Computed values

r2SCAN with semicore states predicts that a Zn atom (bonded to 4 O at 1.93 to 2.06 Å) in amorphous InGaZnO₄ quenched at 270 K/ps (quenched sample no. 6, free of defects) (remark: such values missed their lab check; a learned potential made the glass) has a quadrupole coupling C_Q of ⁶⁷Zn of 41.0 MHz.